DFT results

PbVO3 (P4mm) / HSE06 / calculated band gap 3.19 eV
La3NiPt8 (Cm, no. 8) / r2SCAN / DOS at the Fermi level 0.60 per eV per atom
MnAl2I8 (C2/m, no. 12) / HSE06 / calculated band gap 3.62 eV
Zr2Be2Tl (Cmmm, no. 65) / r2SCAN / reflectance at a wavelength of 450 nm 51 % / reflectance at a wavelength of 550 nm 51 % / reflectance at a wavelength of 633 nm 50 % / reflectance at a wavelength of 650 nm 50 %
MnFeS2 (P-4m2, no. 115) / r2SCAN+rVV10 / B/G 1.47 / longitudinal elastic wave velocity (vl) 3.79 km/s / transverse acoustic velocity 2.27 km/s / average sound velocity 2.51 km/s / θD 280 K / minimum lattice thermal conductivity κ_min 0.65 W/(m·K)
CBr3F (Pnma) / r2SCAN+rVV10 / electron density-of-states effective mass 6.9 m0 / conduction band effective density of states Nc at 300 K 4.5e+20 cm⁻³ / ΔE to next CB 0.00 eV / effective hole mass 3.6 m0 / hole density-of-states effective mass 7.1 m0 / Nv at 300 K 4.7e+20 cm⁻³
Cd3O2Cl2 (P21/c, no. 14) / r2SCAN / main component Vzz of the EFG tensor at O -2.42 ×10²¹ V/m² / asymmetry parameter of the electric field gradient at O 0.16 / O quadrupolar coupling constant CQ (absolute value) 1.50 MHz / position of the highest-frequency peak in the oxygen NQR spectrum 0.446 MHz / main component Vzz of the EFG tensor at Cl -5.10 ×10²¹ V/m² / asymmetry parameter of the electric field gradient at Cl 0.46
Ti9ZnIn2 (P4/mmm, no. 123) / r2SCAN / volume per atom 18.0 A^3/atom
ZrMnAu4 (P4/mmm) / r2SCAN / d ln μ/d ln V of the magnetic moment μ 0.28 / bulk modulus (K) 142 GPa
K2LiPaO4 (P2/m) / r2SCAN / E above hull 64 meV/atom / cohesion energy 5.33 eV per atom / ρ 5.13 g/cm^3 / formation energy per atom including spin-orbit coupling -2.717 eV per atom
Tb2Rh3Si5 (C2/c, no. 15) / r2SCAN / unscreened Drude plasma frequency ħω_p 2.33 eV / lowest principal unscreened plasma frequency 2.18 eV / lowest plasmon frequency 18.90 eV / percentage of solar radiation absorbed by an opaque slab 49 % / VLT (10 nm film) 30 % / hyperbolic window width 0.00 eV
Sr3Ir2Sn4 (C2/m), 119Sn Mössbauer spectrum / r2SCAN / site-averaged isomer shift δIS (CaSnO3 or SnO2 reference) 1.94 mm/s
PbTi4(PO4)6 (R-3) / r2SCAN / lead 6s occupation number per atom 1.9 / centre of gravity of the occupied Pb 6s states with respect to the top of the valence band -4.77 eV / lead 6p occupation number per atom 0.7 / centre of gravity of the occupied Pb 6p states with respect to the top of the valence band -3.34 eV / titanium 3d occupation number per atom 1.9 / centre of gravity of the occupied Ti 3d states with respect to the top of the valence band -3.78 eV
Sr6As3O2 (I4/mmm, no. 139) / r2SCAN+rVV10 / bulk resistivity times mean free path along the axis where the product is largest 192 ×10⁻¹⁶ Ω m²
LaPtAuAl5 (Imm2, no. 44) / r2SCAN / volume-specific absorption cross-section σ_abs/V of a small sphere in H₂O (400–700 nm) 11 μm²/μm³ / volume-specific absorption cross-section σ_abs/V of a small sphere in H₂O (700–1350 nm) 4.8 μm²/μm³
Heusler Fe2CrGa (Fm-3m, no. 225) / r2SCAN / formation energy per atom 0.08 eV per atom
Mg8AuAl2 (Immm) / r2SCAN / density of states at the Fermi level with spin-orbit coupling 0.32 per eV per atom
RuPSe (P21/c) / HSE06 / calculated direct band gap 1.49 eV / calculated band gap including spin-orbit coupling 0.83 eV
Cs2RbI3 (P-3m1) / r2SCAN+rVV10 shifted to the HSE06 gap / E_onset (direct absorption, α = 1/μm) 4.97 eV / calculated optical absorption onset relative to Eg 0.02 eV / E_onset (direct absorption, α = 10/μm) 5.46 eV / α_direct at λ = 589 nm 0.00 per μm / theoretical maximum power conversion efficiency of a 0.5 μm thick solar cell from direct absorption 0.0 %
VW2Cr (Fm-3m) / r2SCAN / DOS at the Fermi level 0.48 per eV per atom
Cr2RhPt9 (P4/mmm) / r2SCAN / shear modulus μ 88.2 GPa / Young's modulus of elasticity 236 GPa / Poisson's ratio σ 0.34 / ρ 18.2 g/cm^3 / bulk modulus (K) 244 GPa / universal anisotropy index A^U 0.19
La6TcBr10 (P-1) / r2SCAN+rVV10 shifted to the HSE06 gap / static refractive index n(0) 2.56 / high-frequency dielectric constant ε∞ 6.55 / real refractive index (589 nm) 2.49 / optical birefringence (λ → ∞) 0.141 / 589 nm birefringence 0.359 / E_onset (direct absorption, α = 1/μm) 0.94 eV
Ti2VSb (Ama2, no. 40), Sb-121 Moessbauer spectrometry / r2SCAN / Sb isomer shift δ (vs. InSb) 3.10 mm/s / antimony nuclear quadrupole coupling e²Qq -1.21 mm/s / main component Vzz of the EFG tensor at Sb 2.76 ×10²¹ V/m² / asymmetry parameter of the electric field gradient at Sb 0.63
TiCrRuAl (F-43m, no. 216) / r2SCAN / aluminum 3p occupation number per atom 2.5 / centre of gravity of the occupied Al 3p states with respect to the top of the valence band -3.24 eV